Computed values

When In3GaP4 (P-43m) (-1% axial strain in the [111] direction) is calculated with PET-MAD-S 1.6 (machine-learned potential), the energy relative to the unstrained cell is 0.937 meV/atom and the uniaxial stress, positive in tension is -1.194 GPa. We ran EAM (force field) on FeCo7 (Fmmm) (remark: without LO-TO splitting) and found that its top optical phonon is 313 cm-1.